| Formula | Symmetry | System | Theory | Result |
|---|---|---|---|---|
| Fe3Al2Si3 | P-1 | interstitial Cu | r2SCAN, against HSE06's band edges | EC − ED 0.51 eV; depth ΔE of the deepest defect level from the closer of Ec and Ev 0.49 eV |
| monoclinic La2C2Se | C2/c, #15 | - | DFT-HSE06 | volume per atom 21.7 Å³/atom |